First-principles data

We ran mBEEF on Ti6HfNb2In3 [Cmmm] and found that its enthalpy of formation is -0.17 eV atom⁻¹.
When Y2Pt2Zn [Immm] is calculated with HSE03, the electronic density of states near the Fermi level (within about 0.2 eV) is 0.557 states/eV per atom.